DFT results

Formula  Symmetry  Method  Result
FeB4  Pnnm  DFT (r2SCAN)  root mean square displacement (RMSD) of Fe along the crystallographic a axis at 298 K 0.055 Å; rms displacement of Fe along the b axis at 298 K 0.044 Å; root-mean-square displacement of iron along the c axis at 298 K 0.052 Å; root mean square displacement (RMSD) of B along the crystallographic a axis at 298 K 0.066 Å; rms displacement of B along the b axis at 298 K 0.056 Å; root-mean-square displacement of boron along the c axis at 298 K 0.062 Å
RbP4N7  Pnma  DFT (r2SCAN)  root mean square displacement (RMSD) of N along the crystallographic a axis at 298 K 0.076 Å; rms displacement of N along the b axis at 298 K 0.071 Å; root-mean-square displacement of nitrogen along the c axis at 298 K 0.072 Å
MnNbO₃  P-1  r2SCAN+U  root mean square displacement (RMSD) of O along the crystallographic a axis at 298 K 0.078 Å; rms displacement of O along the b axis at 298 K 0.079 Å; root-mean-square displacement of oxygen along the c axis at 298 K 0.084 Å
Ni₂PdO₄  Cmmm  r2SCAN+U  root mean square displacement (RMSD) of Ni along the crystallographic a axis at 298 K 0.070 Å; rms displacement of Ni along the b axis at 298 K 0.070 Å; root-mean-square displacement of nickel along the c axis at 298 K 0.063 Å; root mean square displacement (RMSD) of Pd along the crystallographic a axis at 298 K 0.060 Å; rms displacement of Pd along the b axis at 298 K 0.051 Å; root-mean-square displacement of palladium along the c axis at 298 K 0.047 Å
SrYCuTe2Se  Cmcm  r2SCAN+rVV10  root mean square displacement (RMSD) of Cu along the crystallographic a axis at 298 K 0.148 Å; rms displacement of Cu along the b axis at 298 K 0.122 Å; root-mean-square displacement of copper along the c axis at 298 K 0.122 Å; root mean square displacement (RMSD) of Te along the crystallographic a axis at 298 K 0.093 Å; rms displacement of Te along the b axis at 298 K 0.091 Å; root-mean-square displacement of tellurium along the c axis at 298 K 0.099 Å
Sr₂InGaO₅  Cmc2₁  DFT (r2SCAN)  root mean square displacement (RMSD) of Ga along the crystallographic a axis at 298 K 0.062 Å; rms displacement of Ga along the b axis at 298 K 0.068 Å; root-mean-square displacement of gallium along the c axis at 298 K 0.075 Å; root mean square displacement (RMSD) of O along the crystallographic a axis at 298 K 0.079 Å; rms displacement of O along the b axis at 298 K 0.081 Å; root-mean-square displacement of oxygen along the c axis at 298 K 0.089 Å
Mn₃Ni₂  P4/mmm  DFT (r2SCAN)  root-mean-square displacement of manganese along the c axis at 298 K 0.079 Å; √⟨u_⊥c²⟩ of Mn at 298 K 0.071 Å; root-mean-square displacement of nickel along the c axis at 298 K 0.073 Å; √⟨u_⊥c²⟩ of Ni at 298 K 0.068 Å
ZnScAlS₄  Imma  DFT (r2SCAN)  root mean square displacement (RMSD) of Al along the crystallographic a axis at 298 K 0.097 Å; rms displacement of Al along the b axis at 298 K 0.088 Å; root-mean-square displacement of aluminum along the c axis at 298 K 0.092 Å; root mean square displacement (RMSD) of S along the crystallographic a axis at 298 K 0.086 Å; rms displacement of S along the b axis at 298 K 0.081 Å; root-mean-square displacement of sulfur along the c axis at 298 K 0.084 Å
AgScSi2O6  C2/c  DFT (r2SCAN)  root mean square displacement (RMSD) of Ag along the crystallographic a axis at 298 K 0.161 Å; rms displacement of Ag along the b axis at 298 K 0.096 Å; root-mean-square displacement of silver along the c axis at 298 K 0.120 Å; root mean square displacement (RMSD) of Sc along the crystallographic a axis at 298 K 0.068 Å; rms displacement of Sc along the b axis at 298 K 0.068 Å; root-mean-square displacement of scandium along the c axis at 298 K 0.070 Å
Ba₂MgReN₄  P2₁/m  DFT (r2SCAN)  root mean square displacement (RMSD) of Re along the crystallographic a axis at 298 K 0.063 Å; rms displacement of Re along the b axis at 298 K 0.059 Å; root-mean-square displacement of rhenium along the c axis at 298 K 0.065 Å; root mean square displacement (RMSD) of N along the crystallographic a axis at 298 K 0.093 Å; rms displacement of N along the b axis at 298 K 0.095 Å; root-mean-square displacement of nitrogen along the c axis at 298 K 0.089 Å
Ca₃GaP₃  Cmce  DFT (r2SCAN)  root mean square displacement (RMSD) of Ca along the crystallographic a axis at 298 K 0.106 Å; rms displacement of Ca along the b axis at 298 K 0.109 Å; root-mean-square displacement of calcium along the c axis at 298 K 0.099 Å; root mean square displacement (RMSD) of Ga along the crystallographic a axis at 298 K 0.090 Å; rms displacement of Ga along the b axis at 298 K 0.089 Å; root-mean-square displacement of gallium along the c axis at 298 K 0.093 Å
Y₂CoGeO₆  P2₁/c  r2SCAN+U  root mean square displacement (RMSD) of Ge along the crystallographic a axis at 298 K 0.056 Å; rms displacement of Ge along the b axis at 298 K 0.056 Å; root-mean-square displacement of germanium along the c axis at 298 K 0.056 Å; root mean square displacement (RMSD) of O along the crystallographic a axis at 298 K 0.074 Å; rms displacement of O along the b axis at 298 K 0.072 Å; root-mean-square displacement of oxygen along the c axis at 298 K 0.075 Å
Sr₆Ge₅N₂  Pmmn  DFT (r2SCAN)  root mean square displacement (RMSD) of Sr along the crystallographic a axis at 298 K 0.093 Å; rms displacement of Sr along the b axis at 298 K 0.096 Å; root-mean-square displacement of strontium along the c axis at 298 K 0.095 Å; root mean square displacement (RMSD) of Ge along the crystallographic a axis at 298 K 0.088 Å; rms displacement of Ge along the b axis at 298 K 0.098 Å; root-mean-square displacement of germanium along the c axis at 298 K 0.104 Å
ZnAl₁₀O₁₆  R3m  DFT (r2SCAN)  root-mean-square displacement of zinc along the c axis at 298 K 0.067 Å; √⟨u_⊥c²⟩ of Zn at 298 K 0.061 Å; root-mean-square displacement of aluminum along the c axis at 298 K 0.060 Å; √⟨u_⊥c²⟩ of Al at 298 K 0.055 Å; root-mean-square displacement of oxygen along the c axis at 298 K 0.063 Å; √⟨u_⊥c²⟩ of O at 298 K 0.061 Å
tavorite LiNi(SO₄)F  -  r2SCAN+U  root mean square displacement (RMSD) of Li along the crystallographic a axis at 298 K 0.110 Å; rms displacement of Li along the b axis at 298 K 0.121 Å; root-mean-square displacement of lithium along the c axis at 298 K 0.171 Å; root mean square displacement (RMSD) of Ni along the crystallographic a axis at 298 K 0.082 Å; rms displacement of Ni along the b axis at 298 K 0.081 Å; root-mean-square displacement of nickel along the c axis at 298 K 0.085 Å
Mg₃MoN₄  C2/m  DFT (r2SCAN)  root mean square displacement (RMSD) of Mg along the crystallographic a axis at 298 K 0.079 Å; rms displacement of Mg along the b axis at 298 K 0.072 Å; root-mean-square displacement of magnesium along the c axis at 298 K 0.074 Å; root mean square displacement (RMSD) of Mo along the crystallographic a axis at 298 K 0.061 Å; rms displacement of Mo along the b axis at 298 K 0.055 Å; root-mean-square displacement of molybdenum along the c axis at 298 K 0.055 Å
Ga₂V₃O₈  C2/c  r2SCAN+U  root mean square displacement (RMSD) of Ga along the crystallographic a axis at 298 K 0.066 Å; rms displacement of Ga along the b axis at 298 K 0.065 Å; root-mean-square displacement of gallium along the c axis at 298 K 0.063 Å; root mean square displacement (RMSD) of V along the crystallographic a axis at 298 K 0.063 Å; rms displacement of V along the b axis at 298 K 0.068 Å; root-mean-square displacement of vanadium along the c axis at 298 K 0.063 Å
NaCuC₂  P4/mmm  DFT (r2SCAN)  root-mean-square displacement of sodium along the c axis at 298 K 0.212 Å; √⟨u_⊥c²⟩ of Na at 298 K 0.137 Å; root-mean-square displacement of copper along the c axis at 298 K 0.091 Å; √⟨u_⊥c²⟩ of Cu at 298 K 0.167 Å; root-mean-square displacement of carbon along the c axis at 298 K 0.094 Å; √⟨u_⊥c²⟩ of C at 298 K 0.140 Å
SrZnAsO  P-3m1  DFT (r2SCAN)  root-mean-square displacement of oxygen along the c axis at 298 K 0.080 Å; √⟨u_⊥c²⟩ of O at 298 K 0.097 Å
Cd2SnGeAs4  I-4  r2SCAN+rVV10  root-mean-square displacement of cadmium along the c axis at 298 K 0.135 Å; √⟨u_⊥c²⟩ of Cd at 298 K 0.131 Å; root-mean-square displacement of tin along the c axis at 298 K 0.100 Å; √⟨u_⊥c²⟩ of Sn at 298 K 0.105 Å; root-mean-square displacement of germanium along the c axis at 298 K 0.096 Å; √⟨u_⊥c²⟩ of Ge at 298 K 0.100 Å
La(H₂PO₂)₃  P-1  DFT (r2SCAN)  root mean square displacement (RMSD) of La along the crystallographic a axis at 298 K 0.096 Å; rms displacement of La along the b axis at 298 K 0.095 Å; root-mean-square displacement of lanthanum along the c axis at 298 K 0.107 Å; root mean square displacement (RMSD) of H along the crystallographic a axis at 298 K 0.201 Å; rms displacement of H along the b axis at 298 K 0.209 Å; root-mean-square displacement of hydrogen along the c axis at 298 K 0.203 Å
BaCaMgP₂  Cmc2₁  r2SCAN+rVV10  root mean square displacement (RMSD) of Mg along the crystallographic a axis at 298 K 0.088 Å; rms displacement of Mg along the b axis at 298 K 0.093 Å; root-mean-square displacement of magnesium along the c axis at 298 K 0.109 Å; root mean square displacement (RMSD) of P along the crystallographic a axis at 298 K 0.084 Å; rms displacement of P along the b axis at 298 K 0.091 Å; root-mean-square displacement of phosphorus along the c axis at 298 K 0.103 Å
4H-SnSe₂  P6₃mc  r2SCAN+rVV10  root-mean-square displacement of tin along the c axis at 298 K 0.146 Å; √⟨u_⊥c²⟩ of Sn at 298 K 0.087 Å; root-mean-square displacement of selenium along the c axis at 298 K 0.124 Å; √⟨u_⊥c²⟩ of Se at 298 K 0.101 Å
Rb₂Gd₄Cu₄S₉  C2/m  DFT (r2SCAN)  root mean square displacement (RMSD) of Cu along the crystallographic a axis at 298 K 0.126 Å; rms displacement of Cu along the b axis at 298 K 0.112 Å; root-mean-square displacement of copper along the c axis at 298 K 0.139 Å; root mean square displacement (RMSD) of S along the crystallographic a axis at 298 K 0.091 Å; rms displacement of S along the b axis at 298 K 0.086 Å; root-mean-square displacement of sulfur along the c axis at 298 K 0.097 Å